Computed values

trigonal CsBiMo$_{2}$O$_{8}$ (P$\bar{3}$) by HSE -> calculated band gap 4.73 eV
NaCeIn2I6 (R3) by r2SCAN+U -> mean Bader basin volume (Na) 10.6 Å³, mean Bader basin volume (Ce) 22.6 Å³, mean Bader basin volume (In) 34.8 Å³, mean Bader basin volume (I) 55.4 Å³
CuCrS2 (R3m) by r²SCAN -> elastic constant (C11) 158 GPa, elastic constant (C12) 56.5 GPa, elastic constant (C13) 68.6 GPa, elastic constant (C33) 219 GPa, elastic constant (C44) 39.4 GPa, elastic constant (C14) -6.7 GPa
tetragonal Ca$_{3}$NpN$_{4}$ (I4/mmm) by r²SCAN -> energy above hull 0.0 meV/atom, cohesive energy 5.14 eV/atom, density 5.90 g/cm³, formation energy with spin-orbit coupling -1.434 eV/atom